Simulation summary

We ran DFT-r2SCAN on Ga2Al4PNAs4 in Cm and found that its average distance between N and its 2 nearest neighbours is 1.931 angstrom and its average distance between P and its 2 nearest neighbours is 2.311 angstrom.